{"compound": "3C-carborundum", "system": "Cr_Si, 3C polytype, charge +1, spin 1/2, about D2d symmetry, nucleus: C with 1 Cr at 1.90 Å and 3 Si at 1.90 to 1.92 Å, 1.9 Å from the atom with the most spin, mean of 4 alike", "method": "DD-PBE0 on HSE06 geometries", "¹³C Fermi contact term a [MHz]": -23.9, "¹³C anisotropic hyperfine parameter b (A∥ = a + 2b) [MHz]": 2.24, "∫(ρ↑ − ρ↓) dV over the atom's Voronoi cell [electrons]": -0.042}
{"compound": "cubic diamond (carbon)", "system": "B_C–B_C, charge -1, spin 1/2, about D3d symmetry, nucleus: C with 4 C at 1.54 to 1.55 Å, 2.85 Å from the atom with the most spin, mean of 6 alike", "method": "HSE06 hybrid DFT", "¹³C Fermi contact term a [MHz]": -1.98, "¹³C anisotropic hyperfine parameter b (A∥ = a + 2b) [MHz]": 0.34, "∫(ρ↑ − ρ↓) dV over the atom's Voronoi cell [electrons]": -0.001, "p-orbital spin population in the atom's PAW sphere [electrons]": -0.001}